Q: What does r2SCAN give for a Zn atom (bonded to 4 O; 3.40 Å from the defect) at an O vacancy holding one H (charge +1; as H on metal; the missing O was bonded to 2 In and 1 Zn; nearest metals Zn at 2.1 Å, In at 2.1 Å, In at 2.1 Å, Ga at 3.0 Å and Zn at 3.5 Å) in a-InGaZnO4 obtained at a quenching rate of 3 K ps⁻¹ (remark: not checked against measurements; a learned potential made the glass; without the cell's charged background, about 0.2 eV higher per unit of positive charge; with the core hole its sign may differ)?
A: The initial-state Zn 1s core-level shift (CLS) from the mean Zn binding energy in the defect-free film is 0.46 eV and the initial-state Zn 1s core-level binding energy shift relative to the same atom in the defect-free structure is 0.10 eV.